DFT results

r²SCAN predicts that hexagonal Ni3 P2 Si1 W3 in P-62m has a density of 12.29 g/cm³, an energy above competing phases of 71 meV/atom, a cohesive energy of 5.82 eV/atom and a states at Fermi level of 0.28 per eV per atom. r²SCAN predicts that orthorhombic Ca3 O2 in Fddd has a density of 2.80 g/cm³, an energy above competing phases of 139 meV/atom and a cohesive energy of 4.82 eV/atom. r²SCAN+U gives orthorhombic Rb2CrCl5·H2O in Pnma a density of 2.81 g/cm³ and an energy above competing phases of -23 meV/atom. r²SCAN+rVV10 predicts that tetragonal Br1 F4 Li1 in P4/nmm has a density of 2.95 g/cm³, an energy above competing phases of 57 meV/atom and a cohesive energy of 2.78 eV/atom. GGA-PBEsol predicts that cubic H1 Ni3 Sc1 in Pm-3m has a density of 7.30 g/cm³, an energy above competing phases of 23 meV/atom and a states at Fermi level of 0.12 per eV per atom. r²SCAN+rVV10 gives tetragonal Ag2 S3 Sn1 Zn1 in I-42m a density of 5.62 g/cm³, an energy above competing phases of 61 meV/atom, a cohesive energy of 3.40 eV/atom and a states at Fermi level of 0.24 per eV per atom. r²SCAN+rVV10 predicts that triclinic Al9 Cu4 F2 O22 Sb3 in P-1 (without spin polarization) has a density of 5.21 g/cm³ and a cohesive energy of 5.52 eV/atom. r²SCAN predicts that orthorhombic As2 Mn2 Zn1 in Ibam has a density of 5.16 g/cm³, an energy above competing phases of 31 meV/atom and a cohesive energy of 3.06 eV/atom. r²SCAN predicts that hexagonal O5 W1 Zn3 in P-62c has a density of 6.53 g/cm³, an energy above competing phases of 216 meV/atom and a cohesive energy of 4.54 eV/atom. r²SCAN+rVV10 gives monoclinic Mo2 O7 Sn1 in P2_1/c a density of 6.03 g/cm³, an energy above competing phases of 23 meV/atom, a cohesive energy of 5.60 eV/atom and a states at Fermi level of 0.25 per eV per atom. r²SCAN gives rhombohedral magnesium cyanamide in R-3m a density of 2.46 g/cm³, an energy above competing phases of -317 meV/atom and a cohesive energy of 5.48 eV/atom. r²SCAN+rVV10 gives monoclinic Al1 Ga2 In1 O6 in P2_1/c a density of 5.70 g/cm³, an energy above competing phases of 23 meV/atom and a cohesive energy of 5.33 eV/atom.